| Formula | Functional | Remark | Energy of the proposed path's top above the adsorbed reactant [eV] |
|---|---|---|---|
| reaction Mo(N(CH3)2)3N* → Mo(N(CH3)2)3* + N* on Mo/N-terminated β-Mo2N(001) | optB88-vdW//rev-vdW-DF2 | the same calculation in rev-vdW-DF2 missed its lab check; no saddle, as the path falls straight to the products | 0.85 |